DFT results

formula & symmetry & system & lab value & functional & remark & ionization potential [eV] \\
\hline
Bi2SSeTe & R3m & sheet, 2 layers & - & PBE+D3 & doubtful & 5.79 \\
C2 Ge1 Si3 (100) & C2 & slab thickness = 15.2 Å & - & PBE & - & 4.71 \\
Ge1 O4 Sn1 (100) & P-42$_1$m & slab thickness = 4.7 Å & - & PBE & - & 7.87 \\
zirconium titanate (ZrTiO$_4$) & P2/c & (001) slab, slab thickness = 5.1 Å & - & PBE+U & - & 5.96 \\
wurtzite magnesium telluride (10-10) & P6$_3$mc & slab thickness = 15.8 Å & - & LDA & - & 6.11 \\
Al2 As1 P1 (11-20) & R3m & slab thickness = 3.9 Å & - & r2SCAN & - & 6.09 \\
α-GeTe & R3m & (11-20) surface, 6.2 Å film & - & PBE0@PBE & - & 5.28 \\
I-Cu2WS4 & I-42m & sheet, 1 layer & - & r²SCAN+rVV10 & - & 5.87 \\
Mg1 Se2 Zn1 (11-20) & R3m & slab thickness = 12.4 Å & - & HSE06@PBE & - & 6.59 \\
In2Sb2TeSe5 & - & sheet & - & HSE06 & doubtful & 6.03 \\
ZnSe & P4/nmm & sheet, 1 layer & ZnSe (F-43m): ionisation energy = 6.82 eV (vacuum-cleaved surface) & PBE+D3 & - & 5.87 \\
S7 Se3 Sn5 & Cm & 2D sheet, number of layers: 2 & - & PBE+D3(BJ) & doubtful & 6.24 \\